Calculated properties

[ωB97X-D3(BJ)] gaseous GeH(SiH3), name: hydrido(silyl)germanium: Hirshfeld charge on Ge = 0.16 e, Hirshfeld charge of the lone H atom attached to the central Ge atom = -0.09 e, Hirshfeld charge of the silyl group = -0.08 e
[ωB97X-D3(BJ)] gaseous GeHFCl2⁻, doublet, anion of: dichlorofluorogermane: Hirshfeld charge on Ge = 0.20 e, Hirshfeld charge on H = -0.10 e, Hirshfeld charge on F = -0.30 e, Hirshfeld charge per Cl atom = -0.40 e, net Hirshfeld spin population at the Ge site = 0.52, net Hirshfeld spin population at the H site = 0.07
[ωB97X-D3(BJ)] gaseous GeMe2I⁺, singlet, cation of: iododimethylgermanium: Hirshfeld charge on Ge = 0.61 e, Hirshfeld partial charge on each Me ligand = 0.11 e, Hirshfeld charge on I = 0.17 e
[ωB97X-D3(BJ)] gaseous GeMeI2, name: diiodo(methyl)germanium: Hirshfeld charge on Ge = 0.24 e, total Hirshfeld charge of the methyl group = -0.04 e, Hirshfeld charge per I atom = -0.10 e, net Hirshfeld spin population at the Ge site = 0.58, Hirshfeld spin population on the methyl ligand = 0.12, Hirshfeld spin population per I atom = 0.15
[ωB97X-D3(BJ)] gaseous GeMe(NH2)⁻, doublet, anion of: amido(methyl)germanium (remark: more diffuse functions might bind the anion more; the ion is at best metastable): Hirshfeld charge on Ge = -0.38 e, total Hirshfeld charge of the methyl group = -0.31 e, Hirshfeld charge on the NH2 ligand = -0.31 e, net Hirshfeld spin population at the Ge site = 0.82, Hirshfeld spin population on the methyl ligand = 0.09, amido ligand spin population (Hirshfeld) = 0.09
[ωB97X-D3(BJ)] gaseous GeCpMe3⁺, doublet, cation of: (cyclopentadienyl)trimethylgermane: Hirshfeld charge on Ge = 0.47 e, Hirshfeld charge on the Cp ligand = 0.58 e, Hirshfeld partial charge on each Me ligand = -0.01 e, net Hirshfeld spin population at the Ge site = 0.01, Hirshfeld spin population of the cyclopentadienyl (Cp) group = 0.98, Hirshfeld Nα − Nβ for each methyl ligand = 0
[ωB97X-D3(BJ)] gaseous GeHF, name: fluorogermylene: Hirshfeld charge on Ge = 0.37 e, Hirshfeld charge on H = -0.11 e, Hirshfeld charge on F = -0.26 e
[ωB97X-D3(BJ)] gaseous Ge(OH)(Me-amd)⁺, doublet, cation of: (N,N'-dimethylacetamidinato)(hydroxo)germanium: Hirshfeld charge on Ge = 0.63 e, Hirshfeld partial charge of the OH fragment = -0.07 e, Hirshfeld charge on the N,N'-dimethylacetamidinato ligand = 0.44 e, net Hirshfeld spin population at the Ge site = 0.64, Hirshfeld spin density on the hydroxide ligand = 0.15, Hirshfeld spin population on the N,N'-dimethylacetamidinato ligand = 0.20
[ωB97X-D3(BJ)] gaseous GeH2(PMe3)⁺, doublet, cation of: dihydrido(trimethylphosphine)germanium: Hirshfeld charge on Ge = 0.30 e, Hirshfeld charge on each terminal H atom bonded to the central Ge = -0.01 e, Hirshfeld charge on the trimethylphosphine ligand = 0.72 e, net Hirshfeld spin population at the Ge site = 0.78, unpaired spin population on each terminal H of the central Ge from Hirshfeld analysis = 0.05, spin population on PMe₃ (Hirshfeld) = 0.12
[ωB97X-D3(BJ)] gaseous GeBrI⁺, doublet, cation of: bromoiodogermylene: Hirshfeld charge on Ge = 0.57 e, Hirshfeld charge on Br = 0.15 e, Hirshfeld charge on I = 0.29 e, net Hirshfeld spin population at the Ge site = 0.47, net Hirshfeld spin population at the Br site = 0.20, net Hirshfeld spin population at the I site = 0.32
[ωB97X-D3(BJ)] gaseous GeMe(OMe)⁻, doublet, anion of: methoxo(methyl)germanium: Hirshfeld charge on Ge = -0.28 e, total Hirshfeld charge of the methyl group = -0.30 e, Hirshfeld charge on the methoxy ligand = -0.42 e, net Hirshfeld spin population at the Ge site = 0.82, Hirshfeld spin population on the methyl ligand = 0.09, Hirshfeld α − β electron population of the CH3O fragment = 0.10
[ωB97X-D3(BJ)] gaseous GeCl3(NHtBu)⁺, doublet, cation of: (tert-butylamino)trichlorogermane (remark: the ion is at best metastable): Hirshfeld charge on Ge = 0.50 e, Hirshfeld charge per Cl atom = -0.02 e, Hirshfeld charge on the tert-butylamido ligand = 0.57 e, net Hirshfeld spin population at the Ge site = 0.03, Hirshfeld spin population per Cl atom = 0.01, Hirshfeld spin population on the tert-butylamido ligand = 0.94
[ωB97X-D3(BJ)] gaseous GeH2(NCMe)⁻, doublet, in loosely held pieces, anion of: (acetonitrile)dihydridogermanium: Hirshfeld charge on Ge = -0.54 e, net Hirshfeld spin population at the Ge site = 0.88
[ωB97X-D3(BJ)] gaseous GeCl2(OMe), name: dichloro(methoxo)germanium: Hirshfeld charge on Ge = 0.42 e, min. signed Hirshfeld charge on one Cl atom = -0.15 e, highest Hirshfeld charge on any Cl atom = -0.14 e, Hirshfeld charge on the methoxy ligand = -0.14 e, net Hirshfeld spin population at the Ge site = 0.58, Hirshfeld spin population per Cl atom = 0.14
[ωB97X-D3(BJ)] gaseous GeCl(OH)⁺, doublet, cation of: chloro(hydroxo)germanium: Hirshfeld charge on Ge = 0.83 e, Hirshfeld charge on Cl = 0.12 e, Hirshfeld partial charge of the OH fragment = 0.05 e, net Hirshfeld spin population at the Ge site = 0.57, net Hirshfeld spin population at the Cl site = 0.22, Hirshfeld spin density on the hydroxide ligand = 0.21
[ωB97X-D3(BJ)] gaseous GeH3(SiMe3)⁺, doublet, cation of: (trimethylsilyl)germane: Hirshfeld charge on Ge = 0.41 e, Hirshfeld charge on each terminal H atom bonded to the central Ge = 0.00 e, Hirshfeld charge on the trimethylsilyl ligand = 0.59 e, net Hirshfeld spin population at the Ge site = 0.46, unpaired spin population on each terminal H of the central Ge from Hirshfeld analysis = 0.03, Hirshfeld spin population on the trimethylsilyl ligand = 0.45